clean Mo(110), Cl atom (in Cl3Si; bonded to Si, and to 2 Mo of the surface) of the adsorbed product of the step SiCl4 → SiCl3* + Cl*, areal coverage of 0.89 per square nanometer by RPBE ΔSCF on r2SCAN+rVV10 geometries (remark: its lab check passed, but had no case like this; the product may have lower forms) => Cl 2p3/2 BE (vs. EF, one-point calibration to experiment) 199.44 eV
amorphous Al2O3 with 7.2 OH groups/nm², Cl atom (bonded to Al; accepting an H bond from O; one of 3 alike) of intact adsorbed AlCl3, areal coverage of 0.90 per square nanometer by r2SCAN ΔSCF on r2SCAN+rVV10 geometries (remark: its lab check passed, but had no case like this; one small patch, and a learned potential made the glass; the surface is metastable, as it has a lower form; a bond of the surface opens) => Cl 2p3/2 BE (vs. E_vac of the adsorbate-free surface, one-point calibration to experiment) 204.25 eV